{"formula": "famatinite-type Cu₃SbSe₄(111)", "xc": "r2SCAN+rVV10", "surface energy σ [J/m²]": 0.46}
{"formula": "Mg₂HgTe₃(100)", "sg": "Imm2, No. 44", "xc": "r2SCAN", "surface energy σ [J/m²]": 0.30}
{"formula": "Zr₂Ge(110)", "sg": "I4/mcm, No. 140", "xc": "r2SCAN", "surface energy σ [J/m²]": 2.25}
{"formula": "TbPt2Cu3", "sg": "P6/mmm", "case": "(30-31) surface", "xc": "r2SCAN", "surface energy σ [J/m²]": 1.67}
{"formula": "Ce₃Sn₅(001)", "sg": "Cmcm, No. 63", "xc": "r2SCAN", "surface energy σ [J/m²]": 0.72}
{"formula": "Sb₂OSe₂(001)", "sg": "P4/nmm, No. 129", "xc": "r2SCAN+rVV10", "surface energy σ [J/m²]": 0.25}
{"formula": "CsIOF4", "sg": "Pnma", "case": "(111) surface", "xc": "r2SCAN+rVV10", "surface energy σ [J/m²]": 0.21}
{"formula": "RuAsTe", "sg": "P21/c", "case": "(100) surface", "xc": "r2SCAN", "surface energy σ [J/m²]": 0.87}
{"formula": "BaZn₂Ge₂(114)", "sg": "I4/mmm, No. 139", "xc": "r2SCAN", "surface energy σ [J/m²]": 0.70}
{"formula": "K3Na(SO4)2", "sg": "P-3m1", "case": "(01-11) surface", "xc": "r2SCAN+rVV10", "surface energy σ [J/m²]": 0.50}
{"formula": "MoCoB₂(001)", "sg": "Pnma, No. 62", "case": "no spin", "xc": "PBEsol", "surface energy σ [J/m²]": 2.90}
{"formula": "CsPt₂Bi₂(001)", "sg": "I4/mmm, No. 139", "xc": "r2SCAN+rVV10", "remark": "perhaps lowered by a distortion", "surface energy σ [J/m²]": 0.39}
{"formula": "Sc₂AlB₆(001)", "sg": "Pbam, No. 55", "xc": "r2SCAN", "surface energy σ [J/m²]": 2.71}
{"formula": "ordered Ta₀.₇₅Nb₀.₂₅(331)", "sg": "Fm3̄m, No. 225", "xc": "r2SCAN+rVV10", "surface energy σ [J/m²]": 2.98}
{"formula": "Hf6RePb2", "sg": "P-62m", "case": "(21-30) surface", "xc": "r2SCAN+rVV10", "surface energy σ [J/m²]": 1.75}
{"formula": "Hg4Se3S", "sg": "P-4m2", "case": "(001) surface", "xc": "r2SCAN+rVV10", "surface energy σ [J/m²]": 0.25}
{"formula": "Pb2Se3", "sg": "P-3m1", "case": "(10-11) surface", "xc": "r2SCAN+rVV10", "surface energy σ [J/m²]": 0.30}
{"formula": "Ca₃MgSe₄(001)", "sg": "P4/mmm, No. 123", "xc": "r2SCAN+rVV10", "surface energy σ [J/m²]": 0.54}
{"formula": "ordered CuInSe₀.₅S₁.₅(201̄)", "sg": "C2, No. 5", "xc": "r2SCAN", "surface energy σ [J/m²]": 0.51}
{"formula": "BiNiSe", "sg": "P213", "case": "(201) surface, no spin", "xc": "r2SCAN+rVV10", "surface energy σ [J/m²]": 0.75}
{"formula": "Sc₅SbSe₅(101)", "sg": "C2/m, No. 12", "xc": "r2SCAN", "surface energy σ [J/m²]": 0.49}
{"formula": "Ba3NiO4", "sg": "R-3c", "case": "(11-20) surface", "xc": "r2SCAN", "surface energy σ [J/m²]": 0.76}
{"formula": "Er₂Fe₃Al(213̄1)", "sg": "R3̄m, No. 166", "xc": "r2SCAN", "surface energy σ [J/m²]": 1.66}
{"formula": "Sc5CN4", "sg": "I4/m", "case": "(001) surface", "xc": "r2SCAN", "surface energy σ [J/m²]": 1.41}